Calculated properties

Compound, System, Functional, Remark, Result
gaseous SeH(OMe), name: hydrido(methoxo)selenium, binary-encounter-Bethe (BEB) theory on G0W0 levels//ωB97X-D3(BJ), not checked against measurements, total ionisation cross section σ_ion for 10 eV electrons 0.151 Å²; total ionisation cross section σ_ion for 12 eV electrons 0.638 Å²; total ionisation cross section σ_ion for 15 eV electrons 1.68 Å²; total ionisation cross section σ_ion for 20 eV electrons 3.71 Å²; total ionisation cross section σ_ion for 30 eV electrons 6.62 Å²; total ionisation cross section σ_ion for 50 eV electrons 8.93 Å²
gaseous SeH(vinyl), name: hydrido(vinyl)selenium, binary-encounter-Bethe (BEB) theory on G0W0 levels//ωB97X-D3(BJ), not checked against measurements, total ionisation cross section σ_ion for 10 eV electrons 0.322 Å²; total ionisation cross section σ_ion for 12 eV electrons 0.857 Å²; total ionisation cross section σ_ion for 15 eV electrons 2.21 Å²; total ionisation cross section σ_ion for 20 eV electrons 4.53 Å²; total ionisation cross section σ_ion for 30 eV electrons 7.63 Å²; total ionisation cross section σ_ion for 50 eV electrons 9.81 Å²
gaseous OsF2, name: osmium difluoride, binary-encounter-Bethe (BEB) theory on G0W0 levels//ωB97X-D3(BJ), not checked against measurements, total ionisation cross section σ_ion for 10 eV electrons 0.0391 Å²; total ionisation cross section σ_ion for 12 eV electrons 0.324 Å²; total ionisation cross section σ_ion for 15 eV electrons 1.05 Å²; total ionisation cross section σ_ion for 20 eV electrons 2.76 Å²; total ionisation cross section σ_ion for 30 eV electrons 5.19 Å²; total ionisation cross section σ_ion for 50 eV electrons 7.34 Å²
gaseous TaOCl, name: chlorooxotantalum, binary-encounter-Bethe (BEB) theory on G0W0 levels//ωB97X-D3(BJ), not checked against measurements; a ground state's spin is unsure; spin-contaminated; lacks the spin-orbit correction, total ionisation cross section σ_ion for 10 eV electrons 0.455 Å²; total ionisation cross section σ_ion for 12 eV electrons 0.926 Å²; total ionisation cross section σ_ion for 15 eV electrons 2.31 Å²; total ionisation cross section σ_ion for 20 eV electrons 4.69 Å²; total ionisation cross section σ_ion for 30 eV electrons 7.55 Å²; total ionisation cross section σ_ion for 50 eV electrons 9.68 Å²
gaseous SiCl2(SMe), name: dichloro(methanethiolato)silicon, binary-encounter-Bethe (BEB) theory on G0W0 levels//ωB97X-D3(BJ), not checked against measurements, total ionisation cross section σ_ion for 10 eV electrons 0.189 Å²; total ionisation cross section σ_ion for 12 eV electrons 0.796 Å²; total ionisation cross section σ_ion for 15 eV electrons 2.95 Å²; total ionisation cross section σ_ion for 20 eV electrons 7.12 Å²; total ionisation cross section σ_ion for 30 eV electrons 12.6 Å²; total ionisation cross section σ_ion for 50 eV electrons 16.5 Å²
gaseous TiCl2(OtBu), name: (tert-butoxo)dichlorotitanium, binary-encounter-Bethe (BEB) theory on Hartree-Fock orbitals with an ωB97M-V threshold, not checked against measurements, total ionisation cross section σ_ion for 10 eV electrons 0.0951 Å²; total ionisation cross section σ_ion for 12 eV electrons 0.217 Å²; total ionisation cross section σ_ion for 15 eV electrons 1.85 Å²; total ionisation cross section σ_ion for 20 eV electrons 6.44 Å²
gaseous Mg(iPr)Cl, name: chloro(isopropyl)magnesium, binary-encounter-Bethe (BEB) theory on G0W0 levels//ωB97X-D3(BJ), not checked against measurements, total ionisation cross section σ_ion for 10 eV electrons 0.204 Å²; total ionisation cross section σ_ion for 12 eV electrons 0.754 Å²; total ionisation cross section σ_ion for 15 eV electrons 2.86 Å²; total ionisation cross section σ_ion for 20 eV electrons 6.68 Å²; total ionisation cross section σ_ion for 30 eV electrons 11.7 Å²; total ionisation cross section σ_ion for 50 eV electrons 15.2 Å²
gaseous ZnH(OiPr), name: hydrido(isopropoxo)zinc, binary-encounter-Bethe (BEB) theory on G0W0 levels//ωB97X-D3(BJ), not checked against measurements, total ionisation cross section σ_ion for 10 eV electrons 0.0230 Å²; total ionisation cross section σ_ion for 12 eV electrons 0.383 Å²; total ionisation cross section σ_ion for 15 eV electrons 1.64 Å²; total ionisation cross section σ_ion for 20 eV electrons 4.48 Å²; total ionisation cross section σ_ion for 30 eV electrons 8.74 Å²; total ionisation cross section σ_ion for 50 eV electrons 12.5 Å²
gaseous WOI, name: iodooxotungsten, binary-encounter-Bethe (BEB) theory on G0W0 levels//ωB97X-D3(BJ), not checked against measurements, total ionisation cross section σ_ion for 10 eV electrons 0.218 Å²; total ionisation cross section σ_ion for 12 eV electrons 1.24 Å²; total ionisation cross section σ_ion for 15 eV electrons 3.34 Å²; total ionisation cross section σ_ion for 20 eV electrons 6.30 Å²; total ionisation cross section σ_ion for 30 eV electrons 9.77 Å²; total ionisation cross section σ_ion for 50 eV electrons 12.0 Å²
gaseous SnCl2(py), name: dichloro(pyridine)tin, binary-encounter-Bethe (BEB) theory on G0W0 levels//ωB97X-D3(BJ), not checked against measurements, total ionisation cross section σ_ion for 10 eV electrons 0.275 Å²; total ionisation cross section σ_ion for 12 eV electrons 1.69 Å²; total ionisation cross section σ_ion for 15 eV electrons 5.09 Å²; total ionisation cross section σ_ion for 20 eV electrons 10.6 Å²; total ionisation cross section σ_ion for 30 eV electrons 18.2 Å²; total ionisation cross section σ_ion for 50 eV electrons 23.8 Å²
gaseous Ag(O2CH), name: (formato)silver, binary-encounter-Bethe (BEB) theory on Hartree-Fock orbitals with an ωB97M-V threshold, not checked against measurements, total ionisation cross section σ_ion for 10 eV electrons 0.0201 Å²; total ionisation cross section σ_ion for 12 eV electrons 0.277 Å²; total ionisation cross section σ_ion for 15 eV electrons 0.969 Å²
gaseous La(OMe)3, name: trimethoxolanthanum, binary-encounter-Bethe (BEB) theory on Hartree-Fock orbitals with an ωB97M-V threshold, not checked against measurements, total ionisation cross section σ_ion for 10 eV electrons 0.257 Å²; total ionisation cross section σ_ion for 12 eV electrons 1.24 Å²; total ionisation cross section σ_ion for 15 eV electrons 2.97 Å²; total ionisation cross section σ_ion for 20 eV electrons 6.78 Å²
gaseous Al(OEt)2, name: diethoxoaluminium, binary-encounter-Bethe (BEB) theory on G0W0 levels//ωB97X-D3(BJ), not checked against measurements, total ionisation cross section σ_ion for 10 eV electrons 0.231 Å²; total ionisation cross section σ_ion for 12 eV electrons 0.874 Å²; total ionisation cross section σ_ion for 15 eV electrons 2.61 Å²; total ionisation cross section σ_ion for 20 eV electrons 6.58 Å²; total ionisation cross section σ_ion for 30 eV electrons 12.4 Å²; total ionisation cross section σ_ion for 50 eV electrons 17.2 Å²
gaseous PtCl, name: platinum monochloride, binary-encounter-Bethe (BEB) theory on Hartree-Fock orbitals with an ωB97M-V threshold, not checked against measurements, total ionisation cross section σ_ion for 10 eV electrons 0.0603 Å²
gaseous RhH(CO)3, name: tricarbonylhydridorhodium, binary-encounter-Bethe (BEB) theory on G0W0 levels//ωB97X-D3(BJ), not checked against measurements, total ionisation cross section σ_ion for 10 eV electrons 0.302 Å²; total ionisation cross section σ_ion for 12 eV electrons 1.14 Å²; total ionisation cross section σ_ion for 15 eV electrons 2.51 Å²; total ionisation cross section σ_ion for 20 eV electrons 5.25 Å²; total ionisation cross section σ_ion for 30 eV electrons 9.96 Å²; total ionisation cross section σ_ion for 50 eV electrons 14.1 Å²
gaseous Ge(NHMe)(NEtMe), name: (ethylmethylamido)(methylamido)germanium, binary-encounter-Bethe (BEB) theory on G0W0 levels//ωB97X-D3(BJ), not checked against measurements, total ionisation cross section σ_ion for 10 eV electrons 0.611 Å²; total ionisation cross section σ_ion for 12 eV electrons 1.68 Å²; total ionisation cross section σ_ion for 15 eV electrons 3.85 Å²; total ionisation cross section σ_ion for 20 eV electrons 8.55 Å²; total ionisation cross section σ_ion for 30 eV electrons 15.2 Å²; total ionisation cross section σ_ion for 50 eV electrons 20.3 Å²